r²SCAN gives Sn4Zn3RhBa2 (space group P-4m2) a wavelength (dip in reflectance) of 720 nm and a reflectance (dip in reflectance) of 54 %.